Simulation summary

We ran DFT-r2SCAN on Ti2FeIr [P4/mmm] (remark: without LO-TO splitting) and found that its highest-frequency Γ mode without LO–TO splitting is 353 1/cm.
When In substituting for Ni in O1-NiO2 [P-3m1] (1 in 9) is calculated with r²SCANh (remark: doubtful), the net spin magnetisation per cell is 0.250 μB and the maximum local spin moment is 0.048 μB.
When the (0001) surface of Sr3Bi2 [R-3c] (10.8 Å thick) is calculated with DFT-PBEsol, the E_vac − E_CBM is 2.01 eV.
We ran DFT-r2SCAN on the (10-10) surface of CoAl3 [P-3m1] (14.6 Å film) and found that its average nearest-neighbor distance is 2.480 angstrom, its slab thickness between the outermost nuclei is 12.90 angstrom and its shortest nearest-neighbor distance is 2.359 angstrom.
When a neutral Co-on-Ag antisite (site 2 of 2) in Co3Ag2Cu3 [Cm] (24-atom cell) is calculated with DFT-r2SCAN, the density of states N(E) averaged over approximately E_F ± 0.4 eV is 0.600 states/eV per atom, the spin polarization near the Fermi level is -56.26 %, the net spin magnetisation per cell is 18.49 μB and the maximum local spin moment is 1.971 μB.
When CsKNa2TeSe [Pm] is calculated with DFT-PBEsol, the CBM effective mass is 0.23 m0.
We ran DFT-r2SCAN on a neutral In vacancy in Mg4Pd3In [P4/mmm] (32 atoms/cell) and found that its density of states N(E) averaged over approximately E_F ± 0.4 eV is 0.326 states/eV per atom.
We ran DFT-HSE06 on a substitutional Bi impurity at the Se site (site 1 of 4) in NbWSe2Te2 [Cm] (doped with 12.5% bismuth) (remark: doubtful: the cells may differ in a second way, such as a distortion that only some of them made, so their differences needn't come from the stated change) and found that its density of states N(E) averaged over approximately E_F ± 0.4 eV is 0.295 states/eV per atom.
We ran HSE12s on a 2D sheet of ordered PtS0.75Se1.25 [Pm] (number of layers: 2) (remark: doubtful) and found that its ionization energy is 5.66 eV.
When B11 TiAu is calculated with r²SCAN+rVV10+SOC, the density of states N(E) averaged over approximately E_F ± 0.4 eV is 0.537 states/eV per atom.
When the (11-20) surface of ScZrP2 [R-3m] (5.5 Å thick) is calculated with DFT-r2SCAN, the work function φ is 4.01 eV.
When a substitutional Sb impurity at the Te site (next to 3 Hg and 1 Zn) in Hg2Zn2S3Te [Pm] (on 1 of 4 sublattice sites) is calculated with r²SCAN+D4 (remark: doubtful: the smearing may have much effect on the result), the net spin magnetisation per cell is 0.000 μB and the maximum local spin moment is 0.000 μB.